NO on MeCp-covered Ru(0001) (MeCp coverage 1.9 nm⁻²), simulation cell of 1.59 nm² in the surface plane by rev-vdW-DF2 => shortest N–Ru bond length between adsorbate and surface 2.03 Å, r(N–O) within the adsorbate 1.25 Å